{"compound": "S at the Σ27 (115)[1-10] symmetric tilt grain boundary in fcc Cu", "system": "Cu-site substitution, solute areal density 3.01 nm⁻²", "method": "DFT (r2SCAN)", "remark": "may depend on the cell's size; the solute changed the boundary's structure", "shortest S-Cu distance [Å]": 2.32, "shortest S-S distance [Å]": 2.53, "Bader charge of the S solute [e]": -0.54, "expansion normal to the boundary, relative to the clean one [Å]": 0.44}